First-principles data

cubic ZnS, vacancy-mediated Cd diffusion on the Zn sublattice, path: the lowest for long-range travel, charge -2; r²SCAN (remark: a rival form or path lies close; not checked against measurements); migration barrier at a hydrostatic volume change of -1.5% 1.359 eV; migration barrier at a hydrostatic volume change of +1.5% 1.398 eV; migration barrier at -2% biaxial strain in the (001) plane in the most favourable orientation 1.209 eV; migration barrier at +2% biaxial strain in the (001) plane in the most favourable orientation 1.304 eV; migration barrier at -1% strain under uniaxial stress along [110] in the most favourable orientation 1.319 eV; migration barrier at +1% strain under uniaxial stress along [110] in the most favourable orientation 1.368 eV